Calculated properties

Within DD-PBE0 on r2SCAN+rVV10 geometries, a TiO₂/SnO₂ superlattice (rutile phase, (001) stacking) (2 and 1 cation planes in turn, stress-free, space group P21/c) (remark: not checked against measurements; the rutile cell can't hold a distortion that may lower it) is found to have a computed energy gap of 3.13 eV. a WS₂ monolayer on a polar CuInP₂Se₆ monolayer (2×2 on 1×1 cells, the polar layer strained to fit, the polar layer's dipole towards WS2, which lies on its side with the Cu) was studied in rev-vdW-DF2 (remark: not checked against measurements), where its computed energy gap equals 1.06 eV. Al-substituted anatase TiO₂ with 2 Al on the Ti sublattice and 1 vacancy on the O sublattice per 16 f.u. (lowest arrangement found, stress-free, space group P2/m) was studied in DD-PBE0 on r2SCAN+rVV10 geometries (remark: not checked against measurements; its symmetry isn't settled), where its computed energy gap equals 3.90 eV. polar orthorhombic (Pca21) Hf₀.₅Zr₀.₅O₂ with Ga on 6.25% of the cation sites and compensating vacancies on 1.56% of the O sites (clamped to the polar phase's (111) plane at -1% biaxial strain, in its own lowest orientation, one quasi-random Hf15Zr15Ga2O63 cell) was studied in LDA (remark: not checked against measurements), where its computed energy gap (counting any defect levels) equals 3.65 eV. layered hexagonal (held flat) Al0.75Sc0.25N with Y on 4.17% of the cation sites (stress-free, one quasi-random Al34Sc12Y2N48 cell) was studied in HSE06 on r2SCAN+rVV10 geometries (remark: this method missed its lab check), where its computed energy gap (counting any defect levels) equals 2.95 eV. Within HSE06 on r2SCAN+rVV10 geometries, rutile TiO₂ with 1 Ti replaced by Mg and 1 by W in a supercell of 8 formula units (lowest arrangement found, stress-free, space group P1) (remark: not checked against measurements) is found to have a computed energy gap of 3.44 eV. Ca/Hf co-doped rocksalt AlN with 25% Ca and 25% Hf on the cation sites (stress-free, one quasi-random Al24Ca12Hf12N48 cell) was studied in HSE06 on r2SCAN+rVV10 geometries (remark: this method missed its lab check), where its computed energy gap (counting any defect levels) equals 2.65 eV. polar orthorhombic (Pca21) ZrO₂ with Cd on 9.38% of the cation sites and compensating vacancies on 4.69% of the O sites (stress-free, one quasi-random Zr29Cd3O61 cell) was studied in HSE06 (remark: not checked against measurements; the polar phase is strongly distorted), where its computed energy gap (counting any defect levels) equals 4.89 eV.